GGA-PBEsol run on CsRbLi2Br2Cl2 (Amm2, no. 38) (remark: doubtful: the cell and its end members may not have kept one structure) finished: CsRbLi2Br4–CsRbLi2Cl4 mixing energy (Amm2 endmembers as reference) = 17.36 meV atom⁻¹